Task: estimate the PET-OMAD-S (machine-learned potential) result for CaMgSi (space group P4/nmm).
Answer: bulk modulus 49 GPa

Q: What does DFT (PBEsol) give for Cu6TaTi2 (space group P6/mmm)?
A: The bulk modulus is 169 GPa.

Task: estimate the DFT (PBEsol) result for Co2SbAsO2 (space group P21).
Answer: bulk modulus 159 GPa

Q: What does DFT (PBEsol) give for PdInSn (space group Cmmm)?
A: The bulk modulus is 80 GPa.